{"formula": "Mg₂ZnSe₂Te", "sg": "I4̄m2", "case": "under +1.12% shear between [100] and [001]", "xc": "PET-MAD-S 1.6 (machine-learned potential)", "total energy per atom referenced to zero strain [meV atom⁻¹]": 0.369, "τ_shear [GPa]": 0.341}
{"formula": "Au₃InBi", "sg": "P3m1", "case": "under biaxial strain of +3% in the (0001) plane", "xc": "OFR2", "remark": "doubtful", "total energy per atom referenced to zero strain [meV atom⁻¹]": 12.54}
{"formula": "L10 CoPt", "sg": "P4/mmm", "case": "-2.25% biaxial strain parallel to (001), zero out-of-plane strain", "xc": "GGA-PBEsol", "remark": "doubtful", "total energy per atom referenced to zero strain [meV atom⁻¹]": 26.09}
{"formula": "SnAu2H8", "sg": "P-1", "case": "-0.8% uniaxial strain along [100]", "xc": "r2SCAN+D3(BJ)", "total energy per atom referenced to zero strain [meV atom⁻¹]": 0.121, "uniaxial stress (tension positive) [GPa]": -0.242}
{"formula": "Al₅P₄Sb", "sg": "R3m", "case": "uniaxial [0001] strain of +1.5%", "xc": "PET-OMat-S (machine-learned potential)", "total energy per atom referenced to zero strain [meV atom⁻¹]": 2.172, "uniaxial stress (tension positive) [GPa]": 2.023}
{"formula": "Hf₃Zr₃GeSi₂", "sg": "P6̄2m", "case": "under biaxial strain of +1% in the (112̄0) plane", "xc": "PET-OMat-S (machine-learned potential)", "total energy per atom referenced to zero strain [meV atom⁻¹]": 2.284, "average in-plane stress (tensile positive) [GPa]": 1.858}
{"formula": "Hg₃WN₄", "sg": "I4̄2m", "case": "uniaxial [001] strain of -2%", "xc": "MACE-MPA-0 (machine-learned potential)", "total energy per atom referenced to zero strain [meV atom⁻¹]": 1.022, "uniaxial stress (tension positive) [GPa]": -0.993}
{"formula": "CdHg3S4", "sg": "R3m", "case": "+1.6% uniaxial strain along [1-100]", "xc": "PET-OMAD-S+D3(BJ) (machine-learned potential)", "total energy per atom referenced to zero strain [meV atom⁻¹]": 0.802, "uniaxial stress (tension positive) [GPa]": 0.655}